Bi1 O2 Y2 (#139), r2SCAN structure | r²SCAN + SOC | product ρλ of resistivity and mean free path (constant mean free path, along a): 19.9 ×10⁻¹⁶ Ω m² | product ρλ of resistivity and mean free path (constant mean free path, along c): 1920 ×10⁻¹⁶ Ω m² | product ρλ of resistivity and mean free path (constant mean free path, from the conductivity's mean over directions): 29.7 ×10⁻¹⁶ Ω m²